r2SCAN+rVV10 predicts that paraelectric SbSI (Pnma) has an ε$_s$ of 109.0. In the lab, SbSI (phase not stated) shows a static permittivity of 2200 (273 K).
HSEsol gives Zr$_3$Al (Pm$\bar{3}$m) a polycrystalline shear modulus G of 65.4 GPa, an E$_{iso}$ of 163 GPa, an orientation-averaged Poisson's ratio of 0.250, an elastic constant C$_{11}$ of 169 GPa, an elastic constant C$_{12}$ of 78.8 GPa and an elastic constant C$_{13}$ of 78.8 GPa. As measured, it has a Young's modulus of 135 GPa (L1_2).
LDA gives CsInTe$_2$ (C2/c) (remark: it relaxed far from the starting structure) an E$_f$ of -0.72 eV/atom.
vdW-DF2 gives orthorhombic PdSe$_2$ (Pbca) an E$_f$ of -0.25 eV/atom.